DFT results

bare (001) surface of monoclinic HfO2, surface Hf atom (bonded to 4 O, and to O of the adsorbate; 0.9 Å below the adsorbate-free surface's top heavy atom) beside reacted Si(OEt)4 (split into C6H15O3Si (on Hf and O) and C2H5O (on Hf)), surface coverage 0.95 nm⁻² by r2SCAN ΔSCF on r2SCAN+rVV10 geometries (remark: its lab check passed, but had no case like this; the surface is metastable, as it has a lower form; other products may be lower; less sure for a transition metal in a compound) → Hf 4f7/2 binding energy shift relative to the substrate peak 0.21 eV, initial-state part of BE(Hf 4f7/2) − BE(substrate Hf 4f7/2) 0.03 eV, Hf 4f7/2 XPS shift due to final-state effects, measured from the substrate's own peak 0.18 eV